Calculated properties

Within transition-state theory on HSE06-D3(BJ)//r2SCAN+rVV10, the reaction Ge-O-H* + Sn(NMe2)4 → Ge-O-Sn(NMe2)3* + HNMe2 (next cycle's ligand exchange; following O-H* + GeCl4 → O-GeCl3* + HCl and then O-GeCl3* + H2O → O-GeCl2(OH)* + HCl and then O-GeCl2(OH)* + H2O → O-GeCl(OH)2* + HCl and then O-GeCl(OH)2* + H2O → O-Ge(OH)3* + HCl; the grafted Ge is bonded to one O of the surface) on α-cristobalite SiO2(101) with 4.9 single silanols per nm² (1.63 nm² cell) (remark: r2SCAN+rVV10 missed its lab check on barriers; a lower path may exist) is found to have a lg(k/s⁻¹) for passage over the barrier from the adsorbed state at 100 °C of 6.9, a lg(k/s⁻¹) for passage over the barrier from the adsorbed state at 200 °C of 8.1, a lg(k/s⁻¹) for passage over the barrier from the adsorbed state at 300 °C of 8.9 and a lg(k/s⁻¹) for passage over the barrier from the adsorbed state at 400 °C of 9.5.

Within transition-state theory on r2SCAN+rVV10, the etch step *RuO2 + *F → RuO2F(g) (the Ru is an adatom, and takes F from the terrace) on Ru(10-10) with 1.1 F per nm² on its terrace (0.92 nm² cell) (remark: not checked against measurements; its electronic state is in doubt; r2SCAN+rVV10's magnetism here may be an artefact; the products lie above the transition state) is found to have a log10 of the rate constant for crossing the barrier (in s⁻¹) at 25 °C of -0.1, a log10 of the rate constant for crossing the barrier (in s⁻¹) at 250 °C of 5.3 and a log10 of the rate constant for crossing the barrier (in s⁻¹) at 600 °C of 8.2.

The etch step (*Si)2(*SiH)SiF + HF(g) + H2O(g) → (*Si)2SiF2 + *SiH2 + H2O(g) (HF breaking the Si-Si dimer bond, with H2O as the proton's relay) on (2×1)-reconstructed Si(100) carrying one H on every dimer atom (periodic surface cell, 1.18 nm² in area) was studied in transition-state theory on HSE06-D3(BJ)//r2SCAN+rVV10 (remark: r2SCAN+rVV10 missed its lab check on barriers), where its lg(k/s⁻¹) at 25 °C, reactant already adsorbed equals -7.1 and its lg(k/s⁻¹) at 250 °C, reactant already adsorbed equals 0.9.

The etch step (*N)2(*NH)SiF + HF(g) + MeOH(g) → (*N)2SiF2···*NH2 + CH3OH(g) (HF adding across the Si-N back bond (to *NH), with MeOH as the proton's relay) on NH$_2$/NH-terminated β-Si$_3$N$_4$(0001) (6.0 NH$_2$/nm², 6.0 NH/nm²) (simulation box with 1.50 nm² in-plane area) was studied in transition-state theory on r2SCAN+rVV10 (remark: this method missed its lab check on barriers; a higher saddle may lie on the way; the products lie above the transition state), where its log10 of the rate constant in s⁻¹ for passage from the adsorbed state through the TS at 25 °C equals -9.2, its log10 of the rate constant in s⁻¹ for passage from the adsorbed state through the TS at 250 °C equals -0.1 and its log10 of the rate constant in s⁻¹ for passage from the adsorbed state through the TS at 600 °C equals 4.7.

The reaction GeH3* → GeH* + H2(g) (elimination from an adsorbed fragment; the group's H leaves with one of its own H atoms) at two bonded surface atoms (Ge-GeH3 and Ge-H) on otherwise H-saturated Ge(110) (slab model with a 1.36 nm² lateral cell) was studied in transition-state theory on r2SCAN+rVV10 (remark: not checked against measurements; a higher saddle may lie on the way; a lower path may exist; the surface rearranged as it relaxed), where its log10 of the rate constant in s⁻¹ at 300 °C equals -1.1, its log10 of the rate constant in s⁻¹ at 400 °C equals 1.0 and its log10 of the rate constant in s⁻¹ at 500 °C equals 2.6.

The reaction PH2C(CH3)3(g) → PHC(CH3)3* + H* (dissociative adsorption; PHC(CH3)3 goes to the Ga atom and H to the As atom) at two bonded surface atoms (bare Ga and bare As) on clean GaAs(111)A-(2×2) surface (slab model with a 1.66 nm² lateral cell) was studied in transition-state theory on r2SCAN+rVV10 (remark: this method missed its lab check on barriers), where its common logarithm of the rate constant in s⁻¹ for the adsorbed reactant to cross the barrier at 400 °C equals 3.3, its common logarithm of the rate constant in s⁻¹ for the adsorbed reactant to cross the barrier at 550 °C equals 5.1 and its common logarithm of the rate constant in s⁻¹ for the adsorbed reactant to cross the barrier at 700 °C equals 6.3.

Within transition-state theory on HSE06-D3(BJ)//r2SCAN+rVV10, the ligand transfer F* + SiBr(CH3)3 → Br* + SiF(CH3)3, which hands Br to a top Li atom (originally bonded to 5 F) on LiF(100) (1.18 nm² cell) (remark: r2SCAN+rVV10 missed its lab check on barriers; the products lie above the transition state) is found to have a lg(k/s⁻¹) at 150 °C, reactant already adsorbed of -3.0, a lg(k/s⁻¹) at 250 °C, reactant already adsorbed of 0.0 and a lg(k/s⁻¹) at 350 °C, reactant already adsorbed of 2.0.

The reaction O-Sn(tBu)(NMe2)2* + H2O → O-Sn(tBu)(NMe2)(OH)* + HNMe2 (co-reactant's ligand exchange; following O-H* + Sn(tBu)(NMe2)3 → O-Sn(tBu)(NMe2)2* + HNMe2; the grafted Sn is bonded to one O and one OH of the surface) on hydroxylated β-Ga$_2$O$_3$(010) surface (5.8 terminal OH nm⁻², 5.8 bridging OH nm⁻²) (slab model with a 1.37 nm² lateral cell) was studied in transition-state theory on ωB97M-V//r2SCAN+rVV10 (remark: r2SCAN+rVV10 missed its lab check on barriers; a higher saddle may lie on the way; a lower path may exist; the barrier may be largely the molecule's release from another site), where its common logarithm of the rate constant in s⁻¹ for the adsorbed reactant to cross the barrier at 300 °C equals 4.1 and its common logarithm of the rate constant in s⁻¹ for the adsorbed reactant to cross the barrier at 400 °C equals 5.5.

The reaction O-H* + SnCl4 → O-SnCl3* + HCl (first ligand exchange) on ZnO(0001) (wurtzite, hydroxylated, 5.6 bridging OH per nm²) (simulation box cross-sectional area: 1.08 nm2) was studied in transition-state theory on rev-vdW-DF2//r2SCAN+rVV10 (remark: r2SCAN+rVV10 missed its lab check on barriers; other bonds change too; the polar slab has an unscreened field; the products lie above the transition state), where its log10 of the rate constant of crossing the barrier from an intermediate in s⁻¹, 100 °C equals -3.7, its log10 of the rate constant of crossing the barrier from an intermediate in s⁻¹, 200 °C equals 0.0, its log10 of the rate constant of crossing the barrier from an intermediate in s⁻¹, 300 °C equals 2.4 and its log10 of the rate constant of crossing the barrier from an intermediate in s⁻¹, 400 °C equals 4.0.

The reaction AlCl2* → AlCl* + Cl* (decomposition of an adsorbed fragment; the group's Cl moves to a surface Si atom that is two bonds from its site, and its Al atom bonds to a surface Si atom that is bonded to its site) at the two atoms of one dimer (Si-AlCl2 and Si-Cl) on otherwise clean Si$_{0.5}$Ge$_{0.5}$(001)-(2×1) strained to the Si lattice constant (−2.0%) (slab model with a 2.36 nm² lateral cell) was studied in transition-state theory on rev-vdW-DF2//r2SCAN+rVV10 (remark: r2SCAN+rVV10 missed its lab check on barriers; one random arrangement of the alloy; the surface rearranged as it relaxed), where its log10 of the rate constant in s⁻¹ at 400 °C equals 11.0, its log10 of the rate constant in s⁻¹ at 600 °C equals 11.2, its log10 of the rate constant in s⁻¹ at 800 °C equals 11.3 and its log10 of the rate constant in s⁻¹ at 1000 °C equals 11.4.

Within transition-state theory on rev-vdW-DF2//r2SCAN+rVV10, the reaction O-H* + O-Al(iBu)2* → (O)2Al(iBu)* + isobutane (later ligand exchange; following O-H* + Al(iBu)3 → O-Al(iBu)2* + isobutane; the grafted Al is bonded to one O and one OH of the surface) on hydroxylated α-Al$_2$O$_3$(0001), with 15.3 bridging OH per nm² (simulation box cross-sectional area: 1.37 nm2) (remark: r2SCAN+rVV10 missed its lab check on barriers) is found to have a log₁₀(k/s⁻¹) for barrier crossing at 100 °C of 4.7, a log₁₀(k/s⁻¹) for barrier crossing at 200 °C of 6.5, a log₁₀(k/s⁻¹) for barrier crossing at 300 °C of 7.7 and a log₁₀(k/s⁻¹) for barrier crossing at 400 °C of 8.5.

Within transition-state theory on ωB97M-V//r2SCAN+rVV10, the reaction H* + H* → H2(g) (recombinative desorption) at two bonded surface atoms (Ga-H and N-H) on GaN(10$\bar{1}$0), otherwise clean, with a single Sc in the closest top site of the same kind not bonded to the site (slab model with a 1.32 nm² lateral cell) (remark: r2SCAN+rVV10 missed its lab check on barriers) is found to have a log10 of the rate constant in s⁻¹ at 700 °C of 0.4, a log10 of the rate constant in s⁻¹ at 900 °C of 2.7 and a log10 of the rate constant in s⁻¹ at 1100 °C of 4.3.

Within transition-state theory on RPBE//r2SCAN+rVV10, the reaction Et* + H* → C2H6 (ligand's removal by adsorbed hydrogen; following C2H6 → Et* + H*) on adsorbate-free Al(111) (slab model with a 1.10 nm² lateral cell) (remark: not checked against measurements) is found to have a log10 of the rate constant in s⁻¹ at 100 °C of 1.9, a log10 of the rate constant in s⁻¹ at 200 °C of 4.3, a log10 of the rate constant in s⁻¹ at 300 °C of 5.9 and a log10 of the rate constant in s⁻¹ at 400 °C of 7.0.

Within transition-state theory on r2SCAN+rVV10, the etch step *Ta + *OH + HF(g) + HF(g) → *Ta-F + HF(g) + H2O(g) (HF turning OH into H2O, with a second HF as the proton's relay) on noncrystalline Ta$_2$O$_5$ surface with 4.7 OH per 100 Å² (at a site with one Ta that starts bonded to O at 1.88, O at 1.89, O at 1.90, O at 1.91 and O at 2.05 Å, 1.27 nm² cell) (remark: not checked against measurements; a barrierless path may exist; a higher saddle may lie on the way; a lower path may exist; one patch of a glass that a learned potential made; the products lie above the transition state; the surface is metastable, as it has a lower form) is found to have a log10 of the rate constant in s⁻¹ for passage from the adsorbed state through the TS at 25 °C of 4.5, a log10 of the rate constant in s⁻¹ for passage from the adsorbed state through the TS at 250 °C of 8.1 and a log10 of the rate constant in s⁻¹ for passage from the adsorbed state through the TS at 600 °C of 10.1.

Within transition-state theory on r2SCAN+rVV10, the reaction O-H* + TiCp(OMe)3 → O-Ti(C5H5)(OMe)2* + MeOH (first ligand exchange) on hydroxylated anatase TiO$_2$(001) with 4.7×10¹⁴ cm⁻² terminal OH groups (slab model with a 1.28 nm² lateral cell) (remark: this method missed its lab check on barriers; a higher saddle may lie on the way; a lower path may exist; the products lie above the transition state) is found to have a common logarithm of the rate constant in s⁻¹ for the adsorbed reactant to cross the barrier at 100 °C of 5.7, a common logarithm of the rate constant in s⁻¹ for the adsorbed reactant to cross the barrier at 200 °C of 7.3, a common logarithm of the rate constant in s⁻¹ for the adsorbed reactant to cross the barrier at 300 °C of 8.3 and a common logarithm of the rate constant in s⁻¹ for the adsorbed reactant to cross the barrier at 400 °C of 9.0.

The reaction CH3* + H* → CH4(g) (recombinative desorption) at two bonded surface atoms (Ga-CH3 and Sb-H) on otherwise clean GaAs(110) surface (slab model with a 1.35 nm² lateral cell) was studied in transition-state theory on RPBE//r2SCAN+rVV10 (remark: r2SCAN+rVV10 missed its lab check on barriers), where its log10 of the rate constant in s⁻¹ at 400 °C equals 4.4, its log10 of the rate constant in s⁻¹ at 550 °C equals 6.0 and its log10 of the rate constant in s⁻¹ at 700 °C equals 7.0.

The reaction GaCl3(g) → GaCl2* + Cl* (dissociative adsorption; GaCl2 goes to the N rest atom and Cl to the Al adatom) at an adatom and the nearest rest atom (bare Al and bare N) on bare AlN(000$\bar{1}$)-2×2 surface with Al adatoms (slab model with a 1.00 nm² lateral cell) was studied in transition-state theory on HSE06-D3(BJ)//r2SCAN+rVV10 (remark: r2SCAN+rVV10 missed its lab check on barriers; its electronic state is in doubt), where its common logarithm of the rate constant in s⁻¹ for the adsorbed reactant to cross the barrier at 1100 °C equals 10.3, its common logarithm of the rate constant in s⁻¹ for the adsorbed reactant to cross the barrier at 1350 °C equals 10.8 and its common logarithm of the rate constant in s⁻¹ for the adsorbed reactant to cross the barrier at 1600 °C equals 11.2.

The reaction Mg(C5H5)2(g) → MgC5H5* + C5H5* (dissociative adsorption; MgC5H5 goes to the P atom and C5H5 to the Ga atom) at two bonded surface atoms (bare Ga and bare P) on unpassivated clean GaP(110) surface (slab model with a 1.25 nm² lateral cell) was studied in transition-state theory on r2SCAN+rVV10 (remark: this method missed its lab check on barriers), where its common logarithm of the rate constant in s⁻¹ for the adsorbed reactant to cross the barrier at 400 °C equals 3.5, its common logarithm of the rate constant in s⁻¹ for the adsorbed reactant to cross the barrier at 550 °C equals 5.2 and its common logarithm of the rate constant in s⁻¹ for the adsorbed reactant to cross the barrier at 700 °C equals 6.4.

Within transition-state theory on rev-vdW-DF2//r2SCAN+rVV10, the reaction Ga(C2H5)2* → GaC2H5* + H* + C2H4(g) (β-hydride elimination; the group's β H atom goes to a surface Al atom that is three or more bonds from its site) at two bonded surface atoms (Al-H and As-Ga(C2H5)2) on otherwise clean AlAs(110) surface (slab model with a 1.36 nm² lateral cell) (remark: not checked against measurements) is found to have a log10 of the rate constant in s⁻¹ at 400 °C of 4.6, a log10 of the rate constant in s⁻¹ at 550 °C of 6.1 and a log10 of the rate constant in s⁻¹ at 700 °C of 7.1.

The etch step *OH + *OH → *O + H2O(g) (H2O forming from OH and a neighbouring OH; once the site has reacted with 2 HCl) on clean monoclinic ZrO$_2$(001) surface (simulation box with 1.07 nm² in-plane area) was studied in transition-state theory on HSE06-D3(BJ)//r2SCAN+rVV10 (remark: not checked against measurements; the initial surface may have a lower form; the products lie above the transition state; the surface is metastable, as it has a lower form), where its log10(k/s⁻¹) for barrier crossing at 25 °C equals -7.9, its log10(k/s⁻¹) for barrier crossing at 250 °C equals 1.1 and its log10(k/s⁻¹) for barrier crossing at 600 °C equals 5.9.

The reaction O-La(C5H5)2* + H2O → O-La(C5H5)(OH)* + CpH (co-reactant's ligand exchange; following O-H* + LaCp3 → O-La(C5H5)2* + CpH; the grafted La is bonded to one O and two OH of the surface) on hydroxylated (0001) surface of hexagonal La$_2$O$_3$ with 10.0 OH groups per nm² (slab model with a 1.20 nm² lateral cell) was studied in transition-state theory on RPBE//r2SCAN+rVV10 (remark: r2SCAN+rVV10 missed its lab check on barriers; the barrier may be largely the molecule's release from another site; the reference surface relaxed to a lower form; the surface rearranged as it relaxed), where its common logarithm of the rate constant in s⁻¹ for the adsorbed reactant to cross the barrier at 400 °C equals 9.4.

The etch step (*NH)2(*O)Si(OH) + HF(g) + HF(g) → (*NH)(*O)SiF(OH) + *NH2 + HF(g) (HF breaking the Si-N back bond, with a second HF as the proton's relay) on amorphous Si$_2$N$_2$O surface with 1.7 NH$_2$/nm², 3.4 OH/nm² and 3.4 NH/nm² (attack on the 1.73 Å bond of the Si with pre-reaction bonds to O (1.62, 1.66 Å) and N (1.70, 1.73 Å), in a cell of 1.18 nm²) was studied in transition-state theory on RPBE//r2SCAN+rVV10 (remark: r2SCAN+rVV10 missed its lab check on barriers; a higher saddle may lie on the way; its edge-sharing tetrahedra may be unusually reactive; one patch of a glass that a learned potential made; one site of one small amorphous model; the surface is metastable, as it has a lower form), where its log10 of the rate constant in s⁻¹ for passage from the adsorbed state through the TS at 25 °C equals -3.5, its log10 of the rate constant in s⁻¹ for passage from the adsorbed state through the TS at 250 °C equals 3.6 and its log10 of the rate constant in s⁻¹ for passage from the adsorbed state through the TS at 600 °C equals 7.3.

Within transition-state theory on r2SCAN+rVV10, the reaction GeH4(g) → GeH3* + H* (dissociative adsorption; GeH3 goes to the B atom and H to the Ge atom) at the two atoms of one dimer (bare Ge and bare B) on 2×1 reconstruction of the clean Ge(001) surface (slab model with a 2.56 nm² lateral cell) (remark: this method missed its lab check on barriers; a barrierless path may exist; one fragment hasn't reached its own site; the saddle may be that of another motion) is found to have a common logarithm of the rate constant in s⁻¹ for the adsorbed reactant to cross the barrier at 300 °C of 11.0, a common logarithm of the rate constant in s⁻¹ for the adsorbed reactant to cross the barrier at 400 °C of 11.3 and a common logarithm of the rate constant in s⁻¹ for the adsorbed reactant to cross the barrier at 500 °C of 11.5.

The reaction AsH2C(CH3)3(g) → AsHC(CH3)3* + H* (dissociative adsorption; AsHC(CH3)3 goes to the In atom and H to the P atom) at two bonded surface atoms (bare In and bare P) on clean InP(111)A-(2×2) surface (slab model with a 1.80 nm² lateral cell) was studied in transition-state theory on r2SCAN+rVV10 (remark: this method missed its lab check on barriers), where its common logarithm of the rate constant in s⁻¹ for the adsorbed reactant to cross the barrier at 400 °C equals 6.5, its common logarithm of the rate constant in s⁻¹ for the adsorbed reactant to cross the barrier at 550 °C equals 7.6 and its common logarithm of the rate constant in s⁻¹ for the adsorbed reactant to cross the barrier at 700 °C equals 8.4.

Within transition-state theory on HSE06-D3(BJ)//r2SCAN+rVV10, the reaction CH3* + H* → CH4(g) (recombinative desorption) at two neighbouring top atoms (In-CH3 and In-H) on H-terminated InN(0001) apart from the reaction site (H-covered to 0.75 monolayer, 1.30 nm² periodic surface cell) (remark: r2SCAN+rVV10 missed its lab check on barriers) is found to have a log10 of the rate constant in s⁻¹ at 400 °C of -1.7, a log10 of the rate constant in s⁻¹ at 550 °C of 0.9 and a log10 of the rate constant in s⁻¹ at 700 °C of 2.7.

Within transition-state theory on rev-vdW-DF2//r2SCAN+rVV10, the reaction N-H* + WF6 → N-WF5* + HF (first ligand exchange) on TiN(111) with a full monolayer of NH in the next-layer N positions (slab model with a 0.93 nm² lateral cell) (remark: r2SCAN+rVV10 missed its lab check on barriers; a higher saddle may lie on the way; a lower path may exist; the products lie above the transition state) is found to have a common logarithm of the rate constant in s⁻¹ for the adsorbed reactant to cross the barrier at 400 °C of -1.0.

Within transition-state theory on r2SCAN+rVV10, the etch step *Re + *O → ReO(g) (the Re is an adatom, and takes O from the terrace) on Re(0001) at a terrace loading of 1.0 O/nm² (periodic surface cell, 1.05 nm² in area) (remark: not checked against measurements; the products lie above the transition state) is found to have a log10 of the rate constant for crossing the barrier (in s⁻¹) at 25 °C of -14.2, a log10 of the rate constant for crossing the barrier (in s⁻¹) at 250 °C of -2.3 and a log10 of the rate constant for crossing the barrier (in s⁻¹) at 600 °C of 4.1.

Within transition-state theory on r2SCAN+rVV10, the etch step *Mo + *NH2 + HF(g) → *Mo-F + NH3(g) (HF turning NH2 into NH3; once the site has reacted with 2 HF) on clean (001)-oriented β-Mo$_2$N slab (periodic surface cell, 1.44 nm² in area) (remark: not checked against measurements; a barrierless path may exist; a higher saddle may lie on the way; r2SCAN+rVV10's magnetism here may be an artefact; the products lie above the transition state; the surface is metastable, as it has a lower form) is found to have a lg(k/s⁻¹) at 25 °C, reactant already adsorbed of 5.6, a lg(k/s⁻¹) at 250 °C, reactant already adsorbed of 8.8 and a lg(k/s⁻¹) at 600 °C, reactant already adsorbed of 10.6.

Within transition-state theory on HSE06-D3(BJ)//r2SCAN+rVV10, the reaction MgCp2 → Mg(C5H5)* + C5H5* (dissociative adsorption) on bare monoclinic HfO$_2$($\bar{1}$11) (simulation box cross-sectional area: 1.31 nm2) (remark: r2SCAN+rVV10 missed its lab check on barriers; a lower path may exist) is found to have a lg(k/s⁻¹) for passage over the barrier from the adsorbed state at 100 °C of 9.1, a lg(k/s⁻¹) for passage over the barrier from the adsorbed state at 200 °C of 9.9, a lg(k/s⁻¹) for passage over the barrier from the adsorbed state at 300 °C of 10.3 and a lg(k/s⁻¹) for passage over the barrier from the adsorbed state at 400 °C of 10.7.

The etch step *RuF3 + *F → RuF4(g) (the Ru is an adatom, and takes F from the terrace) on RuAl(110) surface carrying 1.0 F atoms per nm² on its terrace (periodic surface cell, 1.00 nm² in area) was studied in transition-state theory on RPBE//r2SCAN+rVV10 (remark: not checked against measurements; a higher saddle may lie on the way; its electronic state is in doubt; r2SCAN+rVV10's magnetism here may be an artefact; the products lie above the transition state), where its log10 of the rate constant for crossing the barrier (in s⁻¹) at 25 °C equals -4.4, its log10 of the rate constant for crossing the barrier (in s⁻¹) at 250 °C equals 3.1 and its log10 of the rate constant for crossing the barrier (in s⁻¹) at 600 °C equals 7.0.

The reaction PH3(g) → PH2* + H* (dissociative adsorption; PH2 goes to the In atom and H to the As atom) at two bonded surface atoms (bare In and bare As) on clean GaAs(110) (1.35 nm² cell) was studied in transition-state theory on r2SCAN+rVV10 (remark: this method missed its lab check on barriers; the adsorbed state is at another site), where its common logarithm of the rate constant in s⁻¹ for the adsorbed reactant to cross the barrier at 400 °C equals 1.8, its common logarithm of the rate constant in s⁻¹ for the adsorbed reactant to cross the barrier at 550 °C equals 3.8 and its common logarithm of the rate constant in s⁻¹ for the adsorbed reactant to cross the barrier at 700 °C equals 5.1.

Within transition-state theory on HSE06-D3(BJ)//r2SCAN+rVV10, the reaction N-H* + AlMe3 → N-AlMe2* + CH4 (first ligand exchange) on GaN(10-10), with one NH2 on each top Ga and one H on each top N (0.99 nm² cell) (remark: r2SCAN+rVV10 missed its lab check on barriers) is found to have a lg(k/s⁻¹) for passage over the barrier from the adsorbed state at 100 °C of -2.3, a lg(k/s⁻¹) for passage over the barrier from the adsorbed state at 200 °C of 0.8, a lg(k/s⁻¹) for passage over the barrier from the adsorbed state at 300 °C of 2.9 and a lg(k/s⁻¹) for passage over the barrier from the adsorbed state at 400 °C of 4.3.